Calculated properties

Formula & Space group & Method & Result \\
\hline
ordered SrCu$_{2}$Ge$_{1.5}$Si$_{0.5}$ & P$\bar{4}$m2, No. 115 & r²SCAN & interband ε2 (3 eV) 8.4; interband ε2 (5 eV) 7.8 \\
YNiCu intermetallic & P$\bar{6}$m2, No. 187 & r²SCAN & plasma frequency 4.67 eV; rms Fermi velocity 4.59 ×10⁵ m/s; resistivity times mean free path 11.2 ×10⁻¹⁶ Ω m²; lowest plasma frequency 4.05 eV; highest plasma frequency 4.95 eV; resistivity times mean free path along best axis 10.2 ×10⁻¹⁶ Ω m² \\